DFT results

Calculations on the junction between β-AlGa0.75In0.25O3 and β-Ga2O3, pseudomorphic on β-Al0.25Ga1.75O3(001) with a dielectric-dependent hybrid + SOC (remark: this method failed a lab check: barrier for holes) yield a band offset VBM(β-AlGa0.75In0.25O3) − VBM(β-Ga2O3) of -0.133 eV. Calculations on a film of I4_1md NbAs(103) on R-3m SrCN2(01-12) with r2SCAN+rVV10 with HSE06 band edges (remark: this method failed a lab check: a barrier's change between two metals on one substrate) yield an electron injection barrier of 2.20 eV and a hole injection barrier of 2.21 eV.